First-principles data

β-Si3N4, arsenic interstitial (As_i) / DD-RSH-CAM (remark: a lower state may be missing; the carriers may be the host's own; a charge may not be stable; this method missed its lab check) / transition level above valence band (+3/+2): 0.56 eV / transition level below conduction band (+3/+2): 6.33 eV
atomic N adlayer on Si-terminated HfSi(210) (b < c < a), simulation cell of 1.07 nm² in the surface plane / rev-vdW-DF2 (remark: the surface itself rearranges; lies above a mixture of thinner and denser layers in rev-vdW-DF2; may be far too high, as forms that rebuild the surface were set aside) / work function (15.0 per nm²): 4.97 eV / mean Bader charge per adsorbate (15.0 per nm²): -1.94 e